Crystal  System  Method  Remark  Mean adsorption energy per adsorbate (negative if bound) (10.6 per nm²) [eV]
an adlayer of CH3 on Al/Cu-terminated η2-CuAl(001) (axes b < c < a)  1.23 nm² cell  RPBE//rev-vdW-DF2  not checked against measurements; the surface itself rearranges; at best metastable in rev-vdW-DF2; may be far too high, as forms that rebuild the surface were set aside  -1.16